| formula | case | method | length of the Mo–F bond that is cleaved in the reaction [Å] | Mayer bond order of the Mo–F bond broken in the reaction | length of the Si–H bond that is cleaved in the reaction [Å] | Mayer bond order of the Si–H bond broken in the reaction | Mo–H distance (bond formed in the reaction) [Å] | bond order (Mayer) of the Mo–H bond formed on going from reactants to products |
|---|---|---|---|---|---|---|---|---|
| gas-phase MoF$_{5}$ + SiH$_{2}$Cl$_{2}$ ligand-exchange product complex before dissociation into MoHF$_{4}$ and SiHCl$_{2}$F | doublet state | ωB97X-D3(BJ) | 2.60 | 0.09 | 5.35 | 0.00 | 1.65 | 0.97 |